DFT results

r2SCAN+rVV10 run on I4/mmm indium(101) on Pnma thorium diselenide (001) (remark: this method failed a lab check: work of separation) finished: work of separation = 0.744 J m-2
r2SCAN+rVV10 with HSE06 band edges run on film of R-3 Ba2BiSbO6(10-11) on P63mc gallium nitride (10-10) finished: valence band offset of Ba2BiSbO6 with respect to GaN = 0.361 eV, conduction band offset of Ba2BiSbO6 with respect to GaN = -0.137 eV
r2SCAN+rVV10 run on Pm-3m PrMg(111) on R-3m Sr3V2O8(0001) finished: shortest interatomic distance across the interface = 2.01 Å, interfacial dipole energy = 2.73 eV
r2SCAN+rVV10 run on R-3m diyttrium carbide (0001) on R-3m SrSn2As2(0001) finished: work of separation = 1.31 J m-2, shortest interatomic distance across the interface = 3.12 Å, work function of Y2C minus that of SrSn2As2 = 0.176 eV
r2SCAN+rVV10 run on P63/mmc beryllium(10-10) on P-4m2 Si3Ge(112) [diamond structure (110)], lattice match 3 (remark: this method failed a lab check: work of separation) finished: work of separation = 2.20 J m-2
r2SCAN+rVV10 run on Fm-3m Au(111) on Pbcn BiVO4(010), fit 2 (remark: this method failed a lab check: work of separation) finished: work of separation = 0.642 J m-2
HSE06 + SOC run on Ge/Si0.125Ge0.875 on Ge0.90625Sn0.09375(110) finished: conduction band offset of Si0.125Ge0.875 with respect to Ge = -0.0358 eV, valence band offset of Ge with respect to Si0.125Ge0.875 = 0.0760 eV, theoretical energy gap of Ge = 0.442 eV, theoretical energy gap of Si0.125Ge0.875 = 0.482 eV
r2SCAN+rVV10 run on Cmcm Gd3NbO7(100) on F-43m titanium nickel tin (110) finished: work of separation = 1.87 J m-2, shortest interatomic distance across the interface = 1.89 Å
r2SCAN+rVV10 with HSE06 band edges run on film of Fm-3m magnesium selenide (100) on Fd-3m silicon(100) finished: valence band offset of MgSe with respect to Si = -1.10 eV, conduction band offset of MgSe with respect to Si = 0.326 eV
r2SCAN+rVV10 with HSE06 band edges run on Pna21 LiB3O5(100) on R-3c Al2O3(01-12) finished: valence band offset of LiB3O5 with respect to Al2O3 = -0.174 eV, conduction band offset of LiB3O5 with respect to Al2O3 = 0.0488 eV
r2SCAN+rVV10 with HSE06 band edges run on molybdenum diselenide/tungsten diselenide heterobilayer (remark: this method failed a lab check: barrier for holes) finished: valence band offset of WSe2 with respect to MoSe2 = 0.369 eV
r2SCAN+rVV10 with HSE06 band edges run on film of P-3m1 thulium oxysulfide (01-11) on P2/c indium tantalate (010) (remark: 4f levels left out) finished: valence band offset of Tm2O2S with respect to InTaO4 = 2.02 eV, conduction band offset of Tm2O2S with respect to InTaO4 = 0.798 eV
r2SCAN+rVV10 run on P21/c MoO2(100) on I41md TaP(101) finished: work of separation = 1.82 J m-2, shortest interatomic distance across the interface = 1.67 Å, work function of MoO2 minus that of TaP = -0.356 eV
r2SCAN+rVV10 run on Fm-3m platinum(111) on Fm-3m dysprosium dihydride (111), lattice match 2 finished: work of separation = 3.85 J m-2, shortest interatomic distance across the interface = 1.66 Å, work function of Pt minus that of DyH2 = 2.88 eV
r2SCAN+rVV10 run on P63/mmc Ti2AlC(0001) on I4/mcm pentatungsten trisilicide (101) finished: work of separation = 4.50 J m-2, shortest interatomic distance across the interface = 2.47 Å, work function of Ti2AlC minus that of W5Si3 = -0.139 eV
r2SCAN+rVV10 with HSE06 band edges run on film of P3121 germanium dioxide (01-11) on Ia-3 holmium oxide (100), lattice match 2 (remark: 4f levels left out) finished: valence band offset of GeO2 with respect to Ho2O3 = -2.75 eV, conduction band offset of GeO2 with respect to Ho2O3 = -2.86 eV